Simulation summary

Calculations on Zn at the Σ5 (001) twist grain boundary in fcc Ir (substituting for Ir, 1.35 solute atoms per nm²) with r2SCAN yield a shortest Zn-Ir distance of 2.77 Å, a Bader charge of the Zn solute of 0.69 e and an expansion normal to the boundary, relative to the clean one of 0.00 Å.